Simulation summary

Q: What does r2SCAN+rVV10 give for the etch step SF6(g) → 3 F (each on 1 Ti) + SF3 (on 1 Si) (SF6 breaking its S-F bond) on bare C54-TiSi2(001) (surface area of 1.57 nm² per cell) (remark: the surface is metastable, as it has a lower form)?
A: The change in zero-point energy from the separated reactants to the product is -0.16 eV.

Q: What does r2SCAN+rVV10 give for the reaction Ca(acac)2* → Ca vacancy + Ca(acac)2(g) at a top Ca atom (originally bonded to 7 F) on CaF2(111) surface (surface area of 1.52 nm² per cell) (remark: not checked against measurements; crowded by its periodic images)?
A: The energy cost of releasing the etch product from the surface into the gas phase is 4.53 eV.

Q: What does r²SCAN give for an O atom (bonded to 5 Zn; to 4 Zn without the defect; 2.77 Å from the defect) at interstitial H (charge -1; as H on metal; nearest metals Zn at 1.6 Å, Zn at 2.0 Å, Zn at 2.5 Å, Zn at 2.7 Å and Zn at 3.1 Å) in amorphous InGaZnO_x (In/Ga/Zn molar ratio 1/1/4) (remark: not checked against measurements; a learned potential made the glass; usually not the lowest form at this charge; without the cell's charged background, about 0.2 eV higher per unit of positive charge; with the core hole its sign may differ)?
A: The initial-state O 1s binding energy relative to the average for oxygen in the defect-free film is -0.33 eV and the defect-induced initial-state shift in the O 1s binding energy of the same atom is -0.07 eV.

Q: What does transition-state theory with Eckart tunneling on r2SCAN-D4//ωB97X-D3(BJ) give for the gas-phase reaction Al(CH3CH(CH3)O)(CH3)2 + cyclo[OSiH2OSiH2OSiH2OSiH2] → Al(OSiH2OSiH2OSiH2OSiH2CH3)(CH3CH(CH3)O)(CH3) (second reactant: a molecular model of a siloxane ring of four Si; surface modeled: silica) (remark: not checked against measurements)?
A: The log₁₀ of the second-order rate constant (cm³ molecule⁻¹ s⁻¹) in the infinite-pressure limit at 100 °C is -21.4, the log₁₀ of the second-order rate constant (cm³ molecule⁻¹ s⁻¹) in the infinite-pressure limit at 200 °C is -20.6, the log₁₀ of the second-order rate constant (cm³ molecule⁻¹ s⁻¹) in the infinite-pressure limit at 300 °C is -20.1 and the log₁₀ of the second-order rate constant (cm³ molecule⁻¹ s⁻¹) in the infinite-pressure limit at 400 °C is -19.6.

Q: What does B2GP-PLYP-D3(BJ)//ωB97X-D3(BJ) give for the gas-phase ion-pair formation e⁻ + Si(NH2)(OMe)3 → Si(OMe)3⁺ + NH2⁻ + e⁻ (remark: not checked against measurements)?
A: The 0 K thermochemical limit for the reaction is 10.20 eV.

Task: estimate the DD-PBE0 result for F-doped amorphous In-Ga-O (one F_O, In:Ga = 1:5) (at an O site with original Ga–O bond lengths of 1.83, 1.95 and 1.95 Å) (remark: a learned potential made the glass; not checked against measurements; one site in one model).
Answer: V_O filling energy per ½F2 (charge 0 vacant, +1 occupied, εF at the CBM, negative if energy is released) -4.44 eV and V_O filling energy per ½F2 (charge +2 vacant, +1 occupied, εF at the CBM, negative if energy is released) -5.36 eV

Q: What does r²SCAN give for gallium(III) oxide (Ga2O3) in C2/m (monoclinic β-Ga₂O₃ type, a > c > b, β = 104°, under uniaxial compressive stress along [010]) (remark: past the first instability in r2SCAN)?
A: The bond distance r_Ga–O (bond stretched most by the load, compressive strain 12%) is 2.152 Å, the bond distance r_Ga–O (bond stretched most by the load, compressive strain 14%) is 2.170 Å, the bond distance r_Ga–O (bond stretched most by the load, compressive strain 16%) is 2.201 Å, the bond distance r_Ga–O (bond stretched most by the load, compressive strain 18%) is 2.231 Å, the bond distance r_Ga–O (bond stretched most by the load, compressive strain 20%) is 2.265 Å and the bond distance r_Ga–O (bond stretched most by the load, compressive strain 22%) is 2.285 Å.

Q: What does rev-vdW-DF2 give for the band of the bend of SiH bonded to three Si (2 modes per cell) at the reacting site before the step Si-H* + Si(nPr)(OMe)3 → Si-Si(nPr)(OMe)2* + MeOH on H–Si(100)(2×1) with one Si–H bond per dimer atom (in-plane cell area of 1.2 nm²)?
A: The intensity-weighted average harmonic wavenumber is 592 1/cm.

Q: What does r2SCAN-D4//ωB97X-D3(BJ) give for gaseous HN3 (name: hydrazoic acid) (remark: this method's mean absolute error is over its lab check's limit; the ion is at best metastable)?
A: The adiabatic electron affinity (EA_a) is -0.08 eV.

Task: estimate the r2SCAN+rVV10//rev-vdW-DF2 result for H2* + F* → HF* + H* on Al3Ta (110), Al-terminated surface (remark: the same calculation in rev-vdW-DF2 missed its lab check).
Answer: activation barrier with respect to the separately adsorbed reactants 1.56 eV

Task: estimate the transition-state theory on HSE06-D3(BJ)//r2SCAN+rVV10 result for the reaction SiH2Cl2(g) → SiHCl2* + H* (dissociative adsorption) at the two atoms of one dimer (bare Si and bare Si) on clean Si(001)-2×1, with one Ge atom just under the site (2.36 nm² cell) (remark: r2SCAN+rVV10 missed its lab check on barriers).
Answer: log₁₀ of the rate of crossing the barrier from the gas, per free site, in s⁻¹, at p = 1 Torr and T = 400 °C 3.7, log₁₀ of the rate of crossing the barrier from the gas, per free site, in s⁻¹, at p = 1 Torr and T = 600 °C 3.2, log₁₀ of the rate of crossing the barrier from the gas, per free site, in s⁻¹, at p = 1 Torr and T = 800 °C 2.9, log₁₀ of the rate of crossing the barrier from the gas, per free site, in s⁻¹, at p = 1 Torr and T = 1000 °C 2.7, log10(k/s⁻¹) from the adsorbed state at 400 °C 10.2 and log10(k/s⁻¹) from the adsorbed state at 600 °C 10.5

Q: What does r2SCAN+rVV10 give for the band of the O-H stretch of hydrogen-bonded OH bonded to two Al (the lower in wavenumber of 2 such; one mode per cell) at the reacting site after the step O-H* + SiMe3(NMe2) → O-SiMe3* + HNMe2 on hydroxylated α-Al2O3(0001), with 15.3 bridging OH per nm² (1.4 nm² cell) (remark: the product may have lower forms)?
A: The mean internuclear distance r of the bonds taking part in the stretch is 0.965 Å, the Cartesian harmonic force constant k coupling the two atoms along their bond is 46.6 eV/Å² and the hydrogen-bonding distance r(H···O) is 2.00 Å.

Task: estimate the scalar-relativistic r2SCAN result for an isolated O⁰–Se⁰ atom pair (stationary O atom bombarded by Se at the stated lab energy, classical treatment, repulsive wall only, lowest state found) (remark: not checked against measurements).
Answer: nuclear stopping cross section at 594 eV 414 eV Å², nuclear stopping cross section at 1781 eV 748 eV Å², nuclear stopping cross section at 5936 eV 1170 eV Å² and nuclear stopping cross section at 17808 eV 1560 eV Å²

Q: What does rev-vdW-DF2//r2SCAN+rVV10 give for the etch reaction AlF3(s) + 2 CH4(g) → AlF(CH3)2(g) + 2 HF(g) of periodic bulk crystal of AlF3 in R-3c (remark: only r2SCAN+rVV10 has a lab check's verdict)?
A: The total reaction energy per atom removed is 6.46 eV.

Task: estimate the ωB97M-V//ωB97X-D3(BJ) result for the gas-phase silylation HfCl4 + Si2H6 → Hf(SiH3)Cl3 + SiH3Cl (remark: not checked against measurements).
Answer: singlet TS enthalpy relative to isolated reactants (T = 298 K) 151.2 kJ mol⁻¹

Q: What does LAK on r2SCAN geometries give for an In atom (bonded to 6 O; 3.18 Å from the defect) at an O vacancy holding two H (charge 0; as two H on metals; the missing O was bonded to 2 In and 1 Zn; nearest metals In at 2.0 Å, Zn at 2.1 Å, In at 2.1 Å, Zn at 3.6 Å and Zn at 3.6 Å) in low-density amorphous structure of InGaZnO4 at 5.53 grams per cubic centimetre (remark: such values missed their lab check, which had only other elements; a learned potential made the glass)?
A: The ¹¹⁵In quadrupolar coupling constant C_Q is -158 MHz.

Task: estimate the PW6B95-D3(BJ)//ωB97X-D3(BJ) result for the gas-phase oxidative addition Mo(CH2CHCH2)Cp(CO) + SiH4 → MoH(CH2CHCH2)(SiH3)Cp(CO) (remark: the same calculation in ωB97M-V missed its lab check on transition metals' reaction enthalpies; the bond is only partly broken in the product).
Answer: ΔH_rxn at 298 K -123.0 kJ mol⁻¹

Task: estimate the DD-r2SCAN result for a Re_Si center in quartz (silica) in P3221 (net magnetization 1 μB (q = +2), 2 μB (q = +1)) (remark: such values missed their lab check).
Answer: E_rel (q = +2, from the q = +1 geometry) 1.36 eV, Huang–Rhys S of the final charge state +2 after a vertical transition at the geometry of charge state +1 31, effective phonon energy at charge +2, +2/+1 configuration coordinate 36 meV, E_rel (q = +1, from the q = +2 geometry) 1.40 eV, Huang–Rhys S of the final charge state +1 after a vertical transition at the geometry of charge state +2 29 and effective phonon energy at charge +1, +2/+1 configuration coordinate 40 meV

Q: What does RPBE on r2SCAN geometries give for a Cu_i center in tantalum (Ta) in Im-3m (remark: not checked against measurements)?
A: The E_sol(Cu) vs. bulk Cu is 3.49 eV.

Q: What does ωB97M-V/C-PCM//B3LYP-D4 give for water attack on cluster-modeled SiGe (Si(GeH3)2(OH)-GeH3) with Si-Ge bond rupture in aqueous solution (3 additional explicit water molecules, pure water, associative mechanism) (remark: this method missed its lab check; the change with temperature is unreliable; a lower path may exist; ωB97M-V's barriers for Ge and SiGe are far above those from measured etch rates)?
A: The log10 of the per-bond transition state theory rate in s⁻¹ at 80 °C in pure H2O is -2.7 and the log10 of the per-bond transition state theory rate in s⁻¹ at 160 °C in pure H2O is -1.4.

Q: What does DD-PBE0 on HSE06 geometries give for N on O's site in rutile SnO2 in P42/mnm (charge +3, spin 1, about C1 symmetry, nucleus: Sn with 6 O at 1.96 to 2.30 Å, 3.15 Å from the atom with the most spin) (remark: this charge is never the stable one; the isotropic part lacks core polarization)?
A: The Fermi contact term of the ¹¹⁹Sn hyperfine interaction is -38.1 MHz and the ¹¹⁹Sn dipolar hyperfine coupling T (A∥ = a_iso + 2T) is -7.02 MHz.

Task: estimate the r2SCAN+rVV10 result for P21/c Hf0.5Zr0.5O2 co-doped with 6.25% Al and 6.25% Gd on the cation sublattice, charge-compensated by vacancies on 3.12% of O sites (fully relaxed, single Hf14Zr14Al2Gd2O62 SQS) (remark: not checked against measurements; a more distorted form of the stress-free monoclinic phase is lower).
Answer: minimum pseudocubic lattice parameter 5.160 Å, length of the middle pseudocubic axis 5.171 Å and length of the longest pseudocubic cell edge 5.304 Å

Q: What does TASK on r2SCAN geometries give for ZnO:Sc (P63mc, [Sc] = 1.2×10²¹ cm⁻³, 2.78% of Zn sites) (regularly spaced neutral dopants, constrained to the pristine r2SCAN cell, no SO coupling) (remark: the same calculation in HSE06 missed its lab check)?
A: The calculated energy gap change of the dopant-free host with an equal number of excess electrons in a homogeneous neutralizing background is -0.068 eV, the optical gap widening in a charged cell of the undoped host with as many extra electrons and a uniform positive background is 1.225 eV, the optical effective mass of the undoped host with the same number of electrons added in a jellium background is 0.458 mₑ and the intraband plasma frequency of the pure host at equal electron doping with a homogeneous neutralizing background is 1.88 eV.

Task: estimate the B2GP-PLYP-D3(BJ)//ωB97X-D3(BJ) result for dissociative electron capture by gaseous GaHI2 to give GaI2 + H⁻ (remark: not checked against measurements).
Answer: 0 K thermochemical limit for the reaction 2.43 eV

Q: What does harmonic transition-state theory on RPBE//rev-vdW-DF2 give for the surface reaction CHCHCHCHCHCHCHC_ads → CHCHCHCH_ads + CHCHCHC_ads at the Al-terminated (001) surface of θ-CuAl2?
A: The log10 of the rate constant of the forward reaction in s⁻¹ at 200 °C is -1.8, the log10 of the rate constant of the forward reaction in s⁻¹ at 300 °C is 0.9, the log10 of the rate constant of the forward reaction in s⁻¹ at 400 °C is 2.8 and the log10 kb (s⁻¹ per site, unit coverages) at 300 °C is 5.0.

Q: What does ωB97M-V/SMD//B3LYP-D4 give for Si–Si bond cleavage by aqueous F⁻ at the (100)-like SiH(OH)-Si edge site of the H-terminated Si10 cage cluster (3 added explicit waters, c(etchant) = 1 mol/L, along the associative path) (remark: this method missed its lab check)?
A: The Gibbs free energy barrier at 25 °C (largest rise from the reactants or any preceding minimum) is 44.6 kJ mol⁻¹, the decadic logarithm of the Eyring–Polanyi rate per bond in s⁻¹ at 25 °C with etchant at 1 mol dm⁻³ is 5.0 and the log_10 of the per-bond second-order Eyring rate constant (M⁻¹ s⁻¹) at 25 °C in the dilute limit is 5.0.

Q: What does ωB97X-D3(BJ) give for gaseous IrO2Cl2 (name: dichlorodioxoiridium)?
A: The stockholder (Hirshfeld) charge on Ir is 0.62 e, the q_Hirshfeld per O atom is -0.21 e, the q_Hirshfeld per Cl atom is -0.10 e, the Hirshfeld spin population on the Ir atom is 0.35, the Hirshfeld spin density on each oxygen atom is 0.35 and the Hirshfeld spin density on each chlorine atom is -0.03.

Q: What does RPBE on rescaled r2SCAN geometries give for C diffusing interstitially in dinickel silicide (Ni2Si) in Pnma (remark: not checked against measurements)?
A: The classical migration barrier in the [010] direction (no zero-point correction) is 0.83 eV and the diffusion barrier along [010] with r2SCAN zero-point correction is 0.79 eV.

Q: What does PBE0-D3(BJ)/SMD//B3LYP-D4 give for the formation of InCl3(H2O) and SbH3 from HCl and InCl2(SbH2)(H2O) in aqueous solution (un-ionized molecules at 1 M in pure water, without explicit solvation) (remark: checked against only a few measurements)?
A: The free-energy change ΔG from reactants to products at 25 °C is -6.0 kJ mol⁻¹.

Task: estimate the ωB97X-D3(BJ) result for the transition state of the gas-phase protolysis IrF6 + CH3CH(CH3)OH → Ir(CH3CH(CH3)O)F5 + HF (quartet path).
Answer: breaking Ir–F bond length 2.47 Å, MBO of the breaking Ir–F bond 0.19, breaking H–O bond length 1.76 Å, MBO of the breaking H–O bond 0.05, r_Ir–O (forming bond) 2.62 Å and Mayer bond order of the developing iridium–oxygen bond 0.13

Task: estimate the rev-vdW-DF2//r2SCAN+rVV10 result for the reaction [C6H5N]H* + Hf(NMe2)4 → [C6H5N]Hf(NMe2)3* + HNMe2 (Hf(NMe2)4 = tetrakis(dimethylamido)hafnium) at a full inhibitor layer of aniline (bound by aniline + OH* → C6H6N* + H2O; 2.7 per nm²) on amorphous TiO2 with 4.1 OH/nm² (A = 1.46 nm² per cell) (remark: not checked against measurements; one patch of a glass that a learned potential made).
Answer: transition-state energy referenced to the reactants at infinite separation -0.28 eV, activation barrier from the adsorbed state 1.64 eV, adsorbed-product state energy with respect to the isolated reactants -1.25 eV and reaction energy to the fully separated products, referenced to the separated reactants -0.67 eV

Q: What does PBE0-D3(BJ)//ωB97X-D3(BJ) give for the gas-phase dissociative ionization e⁻ + Mo(allyl)2 → Mo(allyl) + allyl⁺ + 2 e⁻ (remark: not checked against measurements; a ground state's spin is unsure)?
A: The 0 K thermochemical limit for the reaction is 11.31 eV.